First-principles data

According to DFT-r2SCAN, cubic Sc4PtSb4 [P-43m, #215] has a surface energy weighted by Wulff facet area fractions of 0.65 J m-2, an area fraction of the dominant facet family in the Wulff shape of 100 %, a particle flatness (Wulff model) of 1, an elongation of the equilibrium crystal shape of 1, an equilibrium morphology sphericity of 0.81 and an E_f of a 5 nm nanoparticle of -0.927 eV/atom.
At the DFT-PBEsol level, monoclinic Y2Si2O7 [C2, #5] shows a surface energy weighted by Wulff facet area fractions of 0.48 J m-2, an area fraction of the dominant facet family in the Wulff shape of 65 % and an E_f of a 5 nm nanoparticle of -3.164 eV/atom.
At the DFT-r2SCAN level, orthorhombic SrMgTaN3 [Cmcm, #63] shows a surface energy weighted by Wulff facet area fractions of 1.09 J m-2, an area fraction of the dominant facet family in the Wulff shape of 44 %, a particle flatness (Wulff model) of 1.49, an elongation of the equilibrium crystal shape of 1.23, an equilibrium morphology sphericity of 0.82 and an E_f of a 5 nm nanoparticle of -1.192 eV/atom.
At the r2SCAN+rVV10 level, wurtzite AlP [P63mc] shows a surface energy weighted by Wulff facet area fractions of 1.16 J m-2, an area fraction of the dominant facet family in the Wulff shape of 39 % and a particle flatness (Wulff model) of 1.
At the DFT-r2SCAN level, orthorhombic NaO2 [Pnma, #62] shows a surface energy weighted by Wulff facet area fractions of 0.24 J m-2, an area fraction of the dominant facet family in the Wulff shape of 76 %, a particle flatness (Wulff model) of 1.32, an elongation of the equilibrium crystal shape of 1.33, an equilibrium morphology sphericity of 0.78 and an E_f of a 5 nm nanoparticle of -0.820 eV/atom.
At the DFT-r2SCAN level, hexagonal TiNbSnB3 [P-6m2, #187] shows a surface energy weighted by Wulff facet area fractions of 0.59 J m-2, an area fraction of the dominant facet family in the Wulff shape of 81 %, a particle flatness (Wulff model) of 7.62, an elongation of the equilibrium crystal shape of 1, an equilibrium morphology sphericity of 0.51 and an E_f of a 5 nm nanoparticle of -0.621 eV/atom.
At the DFT-r2SCAN level, orthorhombic Ta [Pnma, #62] shows a surface energy weighted by Wulff facet area fractions of 2.65 J m-2, an area fraction of the dominant facet family in the Wulff shape of 21 %, a particle flatness (Wulff model) of 1, an elongation of the equilibrium crystal shape of 1, an equilibrium morphology sphericity of 0.96 and an E_f of a 5 nm nanoparticle of 0.411 eV/atom. Experimentally, Ta (Im-3m) has a mean surface energy of 2.5 J/m² (solid at melting point).
At the r2SCAN+rVV10 level, orthorhombic Tl2Cu2SnSe4 [Ibam, #72] shows a surface energy weighted by Wulff facet area fractions of 0.36 J m-2, an area fraction of the dominant facet family in the Wulff shape of 33 %, a particle flatness (Wulff model) of 1.03, an elongation of the equilibrium crystal shape of 1.19, an equilibrium morphology sphericity of 0.94 and an E_f of a 5 nm nanoparticle of -0.288 eV/atom.